First-principles data

Compound & System & Functional & Remark & Result \\
\hline
Ga-Zn-O in the amorphous phase (Ga:Zn at. ratio 1:1) & O atom (bonded to 2 Ga and 1 Zn; 2.81 Å from the defect) at interstitial H (charge -1; as H on metal; nearest metals Ga at 1.6 Å, Zn at 1.7 Å, Zn at 2.7 Å, Ga at 2.7 Å and Ga at 3.2 Å) & HSE06 on r2SCAN geometries & such values missed their lab check; a learned potential made the glass; usually not the lowest form at this charge; includes a lasting rearrangement of the glass & electric quadrupole coupling constant C_Q of the O-17 nucleus 6.05 MHz \\
non-crystalline In–Ga–Zn oxide with [In]:[Ga]:[Zn] = 1:1:2 & O atom (bonded to 2 In and 2 Zn; 3.07 Å from the defect) at interstitial H (charge -1; as H on metal; nearest metals Zn at 1.7 Å, Zn at 1.8 Å, Zn at 2.8 Å, Zn at 3.0 Å and In at 3.0 Å) & HSE06 on r2SCAN geometries & such values missed their lab check; a learned potential made the glass; usually not the lowest form at this charge & electric quadrupole coupling constant C_Q of the O-17 nucleus 2.86 MHz \\
amorphous-phase Ga$_{2}$O$_{3}$ & O atom (bonded to 3 Ga; 2.91 Å from the defect) at an O vacancy (charge +2; the missing O was bonded to 3 Ga; nearest metals Ga at 2.1 Å, Ga at 2.1 Å, Ga at 2.2 Å, Ga at 3.1 Å and Ga at 3.1 Å) & DFT-r2SCAN & such values missed their lab check; a learned potential made the glass & electric quadrupole coupling constant C_Q of the O-17 nucleus 5.42 MHz; quadrupolar asymmetry parameter η$_{Q}$ 0.29 \\
non-crystalline In–Ga–Zn oxide with [In]:[Ga]:[Zn] = 2:1:3 & O atom (bonded to 2 In and 2 Zn; 3.72 Å from the defect) at interstitial H (charge -1; as H on metal; nearest metals In at 1.8 Å, Ga at 1.9 Å, Zn at 2.5 Å, Zn at 3.2 Å and In at 3.3 Å) & DFT-r2SCAN & such values missed their lab check; a learned potential made the glass; usually not the lowest form at this charge; includes a lasting rearrangement of the glass & electric quadrupole coupling constant C_Q of the O-17 nucleus -2.69 MHz; quadrupolar asymmetry parameter η$_{Q}$ 0.10 \\
In-Ga-O in the amorphous phase (In:Ga at. ratio 2:1) & O atom (bonded to 3 In and 1 Ga; 2.08 Å from the defect) at an O vacancy holding two H (charge +2; as one H on metal and a hydroxyl; the missing O was bonded to 1 In and 2 Ga; nearest metals Ga at 2.0 Å, Ga at 2.1 Å, In at 2.4 Å, In at 3.0 Å and Ga at 3.7 Å) & HSE06 on r2SCAN geometries & such values missed their lab check; a learned potential made the glass & electric quadrupole coupling constant C_Q of the O-17 nucleus -2.49 MHz \\
non-crystalline In–Ga–Zn oxide with [In]:[Ga]:[Zn] = 1:4:1 & O atom (bonded to 2 Ga and 1 Zn; 3.09 Å from the defect) at an O vacancy (charge 0; the missing O was bonded to 3 Ga; nearest metals Ga at 2.2 Å, Ga at 2.3 Å, Ga at 2.3 Å, Zn at 2.8 Å and Ga at 3.1 Å) & LAK on r2SCAN geometries & such values missed their lab check; a learned potential made the glass; includes a lasting rearrangement of the glass & electric quadrupole coupling constant C_Q of the O-17 nucleus -4.81 MHz \\
non-crystalline In–Ga–Zn oxide with [In]:[Ga]:[Zn] = 1:2:1 & O atom (bonded to 1 In, 1 Ga and 2 Zn; to 1 Ga and 2 Zn without the defect; 3.66 Å from the defect) at interstitial H (charge -1; as a hydroxyl; nearest metals Zn at 2.5 Å, Zn at 2.5 Å, Ga at 2.6 Å, Ga at 2.6 Å and Ga at 2.9 Å) & LAK on r2SCAN geometries & such values missed their lab check; a learned potential made the glass; metals trap two of the electrons, and in HSE06 such forms are almost never as stable as charge +1; includes a lasting rearrangement of the glass; the sign means little, as η is near 1 & electric quadrupole coupling constant C_Q of the O-17 nucleus -2.82 MHz \\
In-Ga-O in the amorphous phase (In:Ga at. ratio 1:1) & O atom (bonded to 2 In and 1 Ga; 2.52 Å from the defect) at an O vacancy holding one H (charge -1; as H on metal; the missing O was bonded to 1 In and 2 Ga; nearest metals Ga at 1.6 Å, Ga at 1.6 Å, In at 2.3 Å, In at 3.4 Å and Ga at 3.6 Å) & DFT-r2SCAN & such values missed their lab check; a learned potential made the glass; metals trap two of the electrons, and in HSE06 such forms are almost never as stable as charge +1 & electric quadrupole coupling constant C_Q of the O-17 nucleus 5.57 MHz; quadrupolar asymmetry parameter η$_{Q}$ 0.30 \\
amorphous In-Ga oxide (In:Ga = 1:2) & O atom (bonded to 1 In and 3 Ga; 3.48 Å from the defect) at interstitial H (charge +1; as a hydroxyl; nearest metals Ga at 2.3 Å, Ga at 2.5 Å, Ga at 2.6 Å, In at 2.8 Å and In at 2.9 Å) & LAK on r2SCAN geometries & such values missed their lab check; a learned potential made the glass & electric quadrupole coupling constant C_Q of the O-17 nucleus -1.98 MHz \\
non-crystalline In–Ga–Zn oxide with [In]:[Ga]:[Zn] = 5:1:6 & O atom (bonded to 2 In and 2 Zn at 2.02 to 2.30 Å), quenched sample no. 5, free of defects & DFT-r2SCAN & such values missed their lab check; a learned potential made the glass & electric quadrupole coupling constant C_Q of the O-17 nucleus -2.59 MHz; quadrupolar asymmetry parameter η$_{Q}$ 0.24 \\
Ga-Zn-O in the amorphous phase (Ga:Zn at. ratio 1:2) & O atom (bonded to 4 Zn at 1.92 to 2.07 Å), quenched sample no. 6, free of defects & DFT-r2SCAN & such values missed their lab check; a learned potential made the glass; the sign means little, as η is near 1 & electric quadrupole coupling constant C_Q of the O-17 nucleus -1.55 MHz; quadrupolar asymmetry parameter η$_{Q}$ 0.90 \\
In-Ga-O in the amorphous phase (In:Ga at. ratio 1:5) & O atom (bonded to 3 Ga; 3.60 Å from the defect) at an O vacancy holding two H (charge +2; as one H on metal and a hydroxyl; the missing O was bonded to 1 In and 2 Ga; nearest metals Ga at 1.8 Å, Ga at 1.9 Å, In at 2.3 Å, Ga at 3.1 Å and Ga at 3.3 Å) & HSE06 on r2SCAN geometries & such values missed their lab check; a learned potential made the glass & electric quadrupole coupling constant C_Q of the O-17 nucleus 5.34 MHz \\